orthorhombic HfSnS$_{4}$ (Imma, #74); PBE0@PBE; calculated band-gap energy: 1.84 eV
tetragonal Ag$_{2}$AlF$_{5}$ (P4/mmm, #123); HSE06@PBE; calculated band-gap energy: 3.78 eV
InN; HSEsol; calculated band-gap energy: 0.69 eV; vs experimental value: band gap 0.7 eV (wurtzite, 298 K, approximate)
trigonal Li$_{2}$SnN$_{2}$ (10$\bar{1}$1) (P$\bar{3}$m1, #164), 10.0-Å-thick slab; HSE06@PBE; calculated band-gap energy: 1.89 eV